Simulation summary

Task: estimate the HISS result for a (001) slab of VCa3N3 [Cmcm] (film 12.5 angstroms in thickness).
Answer: calculated E_g 1.28 eV

Task: estimate the r2SCAN+rVV10 result for Cs3SO4F [P-43m].
Answer: calculated E_g 4.97 eV

Task: estimate the GW (G0W0@r2SCAN) result for AgBa2O2F [R-3m].
Answer: calculated E_g 4.22 eV

Q: What does r2SCAN+D3(BJ) give for a (100) slab of AlPt2MgCa [I-4m2] (film 12.3 angstroms in thickness)?
A: The calculated E_g is 0.00 eV.

Task: estimate the DFT-HSE06 result for a (010) slab of ordered Mg0.5Cd0.5Te [Cm] (film 4.6 angstroms in thickness).
Answer: calculated E_g 3.19 eV

Q: What does HSE06+D3(BJ) give for a sheet of Nb2CSe2 [P-3m1] (1 layer)?
A: The calculated E_g is 0.00 eV.

Task: estimate the HISS result for the (010) surface of K2S2O5 [P21/m] (12.3 Å film).
Answer: calculated E_g 5.20 eV

Task: estimate the DFT-HSE06 result for AuNiMn4N2 [P-6m2].
Answer: calculated E_g 0.00 eV

Q: What does DFT-HSE06 give for a (100) slab of MgRb2ClBr3 [Immm] (film 12.5 angstroms in thickness)?
A: The calculated E_g is 4.55 eV.

Task: estimate the DFT-PBEsol result for Sn2GaLa6 [P-62m].
Answer: calculated E_g 0.00 eV

Q: What does N12 give for a (100) slab of HgTl2GeTe4 [I-42m] (film 8.3 angstroms in thickness)?
A: The calculated E_g is 1.11 eV.

Q: What does HSEsol+SOC give for Sn3HfS4Se4 [Cm]?
A: The calculated E_g is 1.00 eV.

Q: What does TM give for a (101) slab of GaPt3 [I4/mcm] (film 11.2 angstroms in thickness)?
A: The calculated E_g is 0.00 eV.

Task: estimate the HISS result for cesium hexafluoroscandate [Fm-3m].
Answer: calculated E_g 9.24 eV

Q: What does HSE12s+SOC give for ordered SrSe0.8Te0.2 [I4/m]?
A: The calculated E_g is 2.71 eV.

Q: What does rev-vdW-DF2 give for a (10-11) slab of Cu2Ni2Ru [R-3m] (film 8.8 angstroms in thickness)?
A: The calculated E_g is 0.00 eV.